| crystal | case | functional | remark | apparent activation energy relative to the gas-phase reactant [eV] |
|---|---|---|---|---|
| reaction Ir(EtCp)(cod)* → Ir(cyclo[CCH2CH2CHCHCH2CH2CH])(EtCp)* + H* on Ir(111) | cod: 1,5-cyclooctadiene | RPBE//rev-vdW-DF2 | - | 1.32 |
| bond scission N2H4(a) → NH2NH(a) + H(a) on Mo(110) with an ethylbenzene adlayer of 1.1 molecules/nm² | 1.75 nm² cell, PhEt: ethylbenzene | RPBE//rev-vdW-DF2 | any barrier to entering the layer is left out | -0.10 |
| the reaction O2* → 2 O* on Rh(111) precovered with 9.9 O per nm² | 1.01 nm² cell | r²SCAN+rVV10//rev-vdW-DF2 | the same calculation in rev-vdW-DF2 missed its lab check on clean surfaces' barriers; the layer rearranges into a higher form than its reference, and a lower one may exist; the search may have missed a lower arrangement of the layer; any barrier to entering the layer is left out; the slab's lower magnetic state isn't used | 0.33 |
| reaction Ru(C6H6)(chd)* → Ru(cyclo[CH2CHCHCHCHCH])(C6H6)* + H* on Al-terminated RuAl(100) | chd: 1,3-cyclohexadiene | RPBE//rev-vdW-DF2 | the barrier may be too low, as DFT didn't follow the whole path | 1.33 |
| CH3CH2CH3* dissociation to CH3CH2CH2* + H* at the (0001) surface of cobalt | - | RPBE//rev-vdW-DF2 | - | 1.44 |
| the reaction Ru(acac)3* → Ru(acac)2* + acac* on Ru(0001) precovered with 7.5 H per nm² | 1.59 nm² cell, acac: acetylacetonate | r²SCAN+rVV10//rev-vdW-DF2 | the same calculation in rev-vdW-DF2 missed its lab check on clean surfaces' barriers; any barrier to entering the layer is left out; DFT didn't follow the whole path | -3.03 |
| reaction SiH2Cl2* → SiH2Cl* + Cl* on Co/Si-terminated CoSi(100) precovered with 8.5 Cl per nm² | slab area 1.17 × 10⁻¹⁴ cm² per cell | r²SCAN+rVV10//rev-vdW-DF2 | the same calculation in rev-vdW-DF2 missed its lab check on clean surfaces' barriers; the layer rearranges into a higher form than its reference, and a lower one may exist; the slab's lower magnetic state isn't used | 2.20 |
| SiI2(a) → SiI(a) + I(a) on Si-terminated C54-TiSi2(111) with 17.6 atoms/nm² of predeposited Si | slab area 1.36 × 10⁻¹⁴ cm² per cell | RPBE//rev-vdW-DF2 | the layer has a lower arrangement that the search missed; the surface itself rearranges; the layer rearranges into a lower form than its reference; the search may have missed a lower arrangement of the layer | -1.57 |